DFT results

When HfS$_2$ (space group No. 166) is calculated with r2SCAN+D3(BJ), the lowest zone-center optical phonon frequency (negative if imaginary) is 156.5 1/cm, the average lattice thermal conductivity at 300 K is 13.11 W/(m K), the lattice thermal conductivity perpendicular to the c axis at 300 K is 18.34 W/(m K) and the mean κ$_{lat}$ of the monoisotopic crystal at T = 300 K is 13.19 W/(m K).